According to PBE0-D4//rev-vdW-DF2, the reaction (1/2) Mo2Cl10(cr) → MoCl5(g) (molecular crystal, space group P-1, 1 formula unit per primitive cell) (remark: the same calculation in rev-vdW-DF2 missed its lab check on differences between like compounds; the crystal has an imaginary mode; the crystal's electronic state is unsure) has a static-lattice sublimation energy of 85.5 kJ/mol and an enthalpy of sublimation at 298 K of 80.8 kJ/mol.
According to rev-vdW-DF2, O3 adsorbed on Rh(211) (remark: this method missed its lab check; some starts fell apart, so it may be short-lived) has an adsorption energy (negative values indicate binding) of -3.05 eV and a formation energy with H2O(g) and H2(g) as reference states of 5.54 eV.
At the rev-vdW-DF2 level, C2H4/Ru(10-15) (remark: this method missed its lab check) shows an adsorption energy (negative values indicate binding) of -1.78 eV and a formation energy with CH4(g) and H2(g) as reference states of 0.58 eV.
According to transition-state theory on rev-vdW-DF2//r²SCAN+rVV10, Mo(C6H6)2 adsorbed on a full inhibitor layer of (dimethylamino)trimethylsilane (bound by SiMe3(NMe2) + H* → SiC3H9* + C2H7N; 2.7 per nm²) on a-Al2O3 with a surface OH coverage of 7.2 per nm² (1.11 nm² cell) (remark: not checked against measurements; a structure isn't fully relaxed; one patch of a glass that a learned potential made; the slab has a lower form; with estimated vibrations) has an Arrhenius E_des for intact molecular desorption at 250 °C of 0.43 eV, a log10 of the rate constant for non-dissociative desorption in s⁻¹ at 150 °C of 11.3, a log10 of the rate constant for non-dissociative desorption in s⁻¹ at 250 °C of 12.3 and a log10 of the rate constant for non-dissociative desorption in s⁻¹ at 350 °C of 12.9.
At the harmonic transition-state theory on rev-vdW-DF2 level, the reaction Ni(acac)* + H* → Ni* + Hacac* on Al/Ni-terminated NiAl(110) (Hacac: acetylacetone (enol), acac: acetylacetonate) (remark: this method missed its lab check on barriers; the saddle is only one stage's, and another may be higher; DFT didn't follow the whole path) shows a common logarithm of the rate constant of the forward reaction in s⁻¹ per site, at 200 °C and unit coverages of -2.5, a common logarithm of the rate constant of the forward reaction in s⁻¹ per site, at 300 °C and unit coverages of 0.2, a common logarithm of the rate constant of the forward reaction in s⁻¹ per site, at 400 °C and unit coverages of 2.1 and a log10 of the backward rate constant in site⁻¹ s⁻¹ at 300 °C and unit coverages of 12.4.
At the scalar-relativistic MP2 level, an isolated pair of neutral He and Mg atoms (lowest electronic state found, relative to the separate atoms) (remark: not checked against measurements) shows an E_int at R = 1.2 Å of 5.048 eV, an E_int at R = 1.3 Å of 3.612 eV, an E_int at R = 1.4 Å of 2.683 eV, an E_int at R = 1.5 Å of 2.064 eV, an E_int at R = 1.6 Å of 1.634 eV and an E_int at R = 1.8 Å of 1.083 eV.
At the HSE level, Ge on In's site with added H near the interface of amorphous Al2O3 on bixbyite In2O3(001) (3.7 Å into the bixbyite In2O3 from interface 1) (remark: one site in one model; not checked against measurements) shows a binding energy (positive if bound) relative to interstitial H 7.3 Å into the bixbyite In2O3 (Fermi level at the VBM of bixbyite In2O3) of -0.32 eV, a binding energy (positive if bound) relative to interstitial H 7.3 Å into the bixbyite In2O3 (Fermi level at mid-gap of bixbyite In2O3) of -0.32 eV and a binding energy (positive if bound) relative to interstitial H 7.3 Å into the bixbyite In2O3 (Fermi level at the CBM of bixbyite In2O3) of -0.32 eV.
At the B2GP-PLYP-D3(BJ)//ωB97X-D3(BJ) level, the gas-phase dissociative ionization e⁻ + GeF4(PH3) → GeF4 + PH3⁺ + 2 e⁻ (remark: not checked against measurements) shows an Eth (thermochemical, 0 K) of 9.79 eV.
According to transition-state theory on optB88-vdW//r²SCAN+rVV10, the reaction Mo(PhEt)2 → Mo(PhEt)* + PhEt* (Mo(PhEt)2 = bis(ethylbenzene)molybdenum) at a full inhibitor layer of acetylacetone (enol) (bound by Hacac → C5H7O2* + ½ H2; 3.4 per nm²) on clean TiN(100) (1.78 nm² cell, gas at 10 Pa) (remark: not checked against measurements; a surface atom is drawn up, over an unknown barrier; from a constrained structure, not a true saddle; with estimated vibrations) has a log10 of the rate constant from the adsorbed state in s⁻¹ at 250 °C of -62.7.
At the PBEsol + non-self-consistent spin-orbit coupling on rescaled r²SCAN geometries level, a free-standing 2.33 nm thick (110) film of IrAl [Pm-3m] (11 atomic layers) shows a g(EF), electronic density of states per atom at the Fermi level of 0.229 states/(eV atom).
According to r²SCAN-D4//ωB97X-D3(BJ), the gas-phase dissociative ionization e⁻ + GaMe(NCO) → Ga(NCO)⁺ + CH3 + 2 e⁻ (remark: not checked against measurements) has an Eth (thermochemical, 0 K) of 10.62 eV.
According to ωB97X-D3(BJ), gaseous ZnMe⁺ (singlet, cation of: methylzinc) has a stockholder (Hirshfeld) charge on Zn of 0.87 e and a q_Hirshfeld(CH₃) of 0.13 e.
According to r²SCAN, a substitutional Y impurity at the Ca site (Y(Ca)) in CaF2 [Fm-3m] has a QTAIM charge of the Y atom with the defect in the +1 charge state of 2.42 e.
At the ωB97X-D3(BJ) level, the gas-phase reaction MoO2Br2 + C6H5OH → MoO2(OC6H5)Br + HBr (second reactant: a molecular model of a phenolic hydroxyl; surface modeled: an oxidised carbon mask, or a resist) shows a length of the new molybdenum–oxygen bond in the first reaction product of 1.86 angstrom, a Mayer bond index for the Mo-O bond formed in the first product of 0.89, a partial atomic charge (Hirshfeld) on Mo in product 1 of 0.91 e, a r_H–Br (new bond in product 2) of 1.42 angstrom and a Mayer bond order between the newly bonded H and Br atoms in the second product of 0.99.
At the RPBE//rev-vdW-DF2 level, CoCp(CO)2 adsorbed on Si-terminated CoSi2(111) (remark: the same calculation in rev-vdW-DF2 missed its lab check) shows an adsorption energy (negative values indicate binding) of 0.05 eV and a ΔEf [Co(s), CH4(g), H2O(g), H2(g) reference] of 10.50 eV.
At the HISS level, amorphous In-Ga-Sn-Zn oxide (In:Ga:Sn:Zn = 2:1:1:2) (remark: a learned potential made the glass; not checked against measurements; larger cells give narrower gaps) shows a theoretical Eg with tail states of 3.20 eV.
At the LAK on r²SCAN geometries level, an O atom (neighbours Ga at 1.90 Å (which has 3 O), Ga at 2.14 Å (4 O), In at 2.19 Å (6 O), In at 2.37 Å (6 O); 2.61 Å from the defect) at an O vacancy (charge 0; the missing O was bonded to 1 In and 2 Ga; nearest metals Ga at 1.6 Å, Ga at 1.9 Å, In at 2.0 Å, Ga at 3.2 Å and In at 3.2 Å) in amorphous In-Ga-O with In:Ga = 3:1 (remark: such values missed their lab check; a learned potential made the glass) shows a nuclear quadrupole coupling constant C_Q of ¹⁷O of -2.33 MHz and an electric field gradient asymmetry parameter of 0.26.
At the rev-vdW-DF2//r²SCAN+rVV10 level, hexafluorobutadiene adsorbed on α-quartz SiO2(0001) with 9.7 geminal silanols per nm² (coverage 0.70 per nm², intact) (remark: the same calculation in r2SCAN+rVV10 missed its lab check) shows an E_ads (negative for stable adsorption) of -0.33 eV.
At the transition-state theory on HSE06-D3(BJ)//r²SCAN+rVV10 level, the reaction C5H7O2* + H* → Hacac at a full inhibitor layer of acetylacetone (enol) (bound by Hacac + OH* → C5H7O2* + H2O; 2.8 per nm²) on Cu2O(100) model of the Cu native oxide, with 5.6 bridging OH sites per nm² (1.43 nm² cell) (remark: r2SCAN+rVV10 missed its lab check on layers' densities and losses; the saddle may be that of another motion) shows an Arrhenius activation energy of the forward reaction at 250 °C of 2.36 eV, a lg(k_forward/s⁻¹) at 250 °C of -9.6 and a log10 of the backward rate constant (s⁻¹) at 250 °C of 11.7.
At the r²SCAN with semicore states level, an O atom (bonded to 1 In and 2 Ga at 1.81 to 2.15 Å) in amorphous In-Ga oxide (In:Ga = 1:2) (defect-free, quenched sample 1) (remark: such values missed their lab check; a learned potential made the glass) shows a nuclear quadrupole coupling constant C_Q of ¹⁷O of 5.40 MHz.
At the r²SCAN+rVV10 level, a free-standing (101) slab of tetragonal (P42/nmc) Hf0.5Zr0.5O2 with 5 cation layers (indexed on a 3.6 × 3.6 × 5.2 Å cell, Hf and Zr in alternate planes, at -3% biaxial strain, bare) (remark: not checked against measurements) shows a mean cation–anion bond length in cation layer 1 (numbered from the positively polarized face) of 2.157 angstrom, a mean cation–anion bond length in cation layer 2 (numbered from the positively polarized face) of 2.145 angstrom, a mean cation–anion bond length in cation layer 3 (numbered from the positively polarized face) of 2.146 angstrom, a mean cation–anion bond length in cation layer 4 (numbered from the positively polarized face) of 2.149 angstrom and a mean cation–anion bond length in cation layer 5 (numbered from the positively polarized face) of 2.159 angstrom.
At the PBEsol ΔSCF on HSE06 geometries level, a Si atom (bonded to 4 O at 1.58 to 1.78 Å; 2.7 Å from the defect's centre; 2.5 Å into the amorphous SiO2 from the interface at the Ga face (0001) of GaN) at a Ga dangling bond (backed by three N) with added H (charge +2; 1.1 Å into the amorphous SiO2 from the interface at the Ga face (0001) of GaN) in a stack of SiO2/GaN stack with interfaces on the polar GaN faces (remark: atoms' shifts narrowly missed their lab check; one small model of the interface; the passivant doesn't stay bonded at the defect; a bond of the stack has broken; the defect has rebonded away from its first site; the frozen core made Si's shifts 12% too large in test molecules) shows a Si 2p core-electron binding energy shift (ΔCEBE), zeroed at the interior average of the amorphous SiO2 film without the defect of 1.18 eV, an initial-state component of the Si 2p binding-energy shift, referenced to the average peak position inside the pristine a-SiO2 of 1.43 eV and a final-state relaxation component of the silicon 2p photoemission shift from the average line inside the amorphous SiO2 before the defect is introduced of -0.25 eV.
At the r²SCAN+rVV10 level, a shorted capacitor of polar (Pca21) Hf0.5Zr0.5O2 (001) between W(110) electrodes (8 cation planes thick, ordered alloy, bcc W strained to fit the film, abrupt single-domain model, polarization counted from cubic fluorite, with 1/2 H added for each outermost cation at its top interface, polarized away from the top interface, planes counted from the interface that the polarization points away from) (remark: not checked against measurements) shows an avg. cation Bader charge, cation plane no. 1 of 2.50 e, an avg. cation Bader charge, cation plane no. 2 of 2.67 e, an avg. cation Bader charge, cation plane no. 3 of 2.67 e, an avg. cation Bader charge, cation plane no. 4 of 2.67 e, an avg. cation Bader charge, cation plane no. 5 of 2.67 e and an avg. cation Bader charge, cation plane no. 6 of 2.67 e.
According to HSE, interstitial B (B(i)) diffusion in zincblende AlAs (path: the lowest for long-range travel, charge +1) (remark: a rival form or path lies close; not checked against measurements) has a lowest principal value of the migration dipole tensor, P_saddle − ⟨P_ground⟩ with the ground state averaged over its orientations (positive when it dilates the lattice) of -5.6 eV, an intermediate principal value of the saddle-point elastic dipole tensor relative to the orientation-averaged ground state (positive = expansive) of -4.5 eV and a ΔP_max, largest principal elastic dipole of the transition state after subtracting the orientation-averaged ground-state dipole (positive for dilatation of the crystal) of -3.9 eV.
At the r²SCAN molecular dynamics level, the recoil ejection of HfF from the surface of initially bare monoclinic HfO2(-111), then modified (O replaced by 2 F: 5.3 per nm²) (kick along the outward normal to the group HfF as a whole, which has 3 Hf-O and 4 Hf-F bonds to the surface and whose Hf lies 1.86 Å below the highest atom, 1.31 nm² cell at 0 K) (remark: not checked against measurements; may be off, as the trajectory didn't conserve energy well; the threshold for a recoil of one of its atoms alone could be quite different) shows a threshold recoil energy (at which the Hf leaves as HfF3O) of 19.6 eV.
According to ωB97M-V//ωB97X-D3(BJ), gaseous RhF3 (name: rhodium trifluoride) (remark: not checked against measurements; a ground state's spin is unsure) has an adiabatic ionisation energy of 11.64 eV, an adiabatic electron affinity (AEA) of 3.72 eV and a vertical detachment energy of the anion of 4.11 eV.
According to LDA, wurtzite AlN alloyed with Ca and Ti at 8.33% and 8.33% of the cation sites, respectively ((0001) film at -1% biaxial strain, one quasi-random Al40Ca4Ti4N48 cell, single domain) (remark: not checked against measurements) has a stiffness coefficient C11 of 343 GPa, a stiffness coefficient C12 of 155 GPa, a stiffness coefficient C13 of 126 GPa, a stiffness coefficient C33 of 309 GPa and a stiffness coefficient C44 of 93 GPa.
At the RPBE + harmonic transition-state theory on rescaled r²SCAN geometries and vibrations level, interstitial F (F(i)) diffusion in Cu [Fm-3m] (under 1 bar of F2, as if the solution stayed dilute and no compound formed) (remark: not checked against measurements) shows a log10 permeability in atoms/(m·s) at 100 °C of 10.0, a log10 permeability in atoms/(m·s) at 400 °C of 13.7 and a log10 permeability in atoms/(m·s) at 800 °C of 15.5.
According to r²SCAN+rVV10, clean monoclinic WO3(001) substrate after HCOOH adsorption (coverage 0.92 per nm², intact) has a shortest bond from adsorbate O to surface W of 2.22 angstrom, a shortest H···acceptor distance in an O-H···O hydrogen bond from the adsorbate of 1.67 angstrom, a largest-magnitude change in C-O bond length on adsorption (signed) of -0.048 angstrom, a largest-magnitude change in O-H bond length on adsorption (signed) of 0.029 angstrom and a largest-magnitude change in C-H bond length on adsorption (signed) of -0.006 angstrom.
At the HSE06 on r²SCAN geometries level, Ca_Al at the (10-10) IDB* inversion domain boundary in AlN [P6_3mc] (charge -1) (remark: not checked against measurements) shows an E_seg at the site nearest the fault plane, negative for binding of -0.130 eV.
According to r²SCAN+rVV10, w-ZnO:Mg with Mg at 16.7% of cation sites ((0001) film at +1% biaxial strain, one quasi-random Zn40Mg8O48 cell, uniform polarization reversal through the layered hexagonal structure) (remark: this method missed its lab check; real films switch at far lower fields) has an intrinsic coercive field for forward switching, from the steepest slope of the energy path of 20.9 MV/cm and a homogeneous-switching coercive field from the path's steepest slope, backward of 20.9 MV/cm.
At the r²SCAN on r²SCAN+rVV10 geometries level, the F-on-O substitution at the (101) wall between head-to-tail 90° domains in tetragonal PbTiO3 (charge +1, defect at (0, 0.5, 0.5) of the non-polar parent's cell, one defect per 89 Å² of wall) (remark: not checked against measurements; the periodic cell distorts the wall's potential step; uncorrected for its images' field, which can attract the wall; a lower bound) shows a ΔE_barrier for the DW to pass the defect, overall, easier direction of 0.082 eV and an overall barrier to wall passage through the defect, higher-barrier direction of 0.097 eV.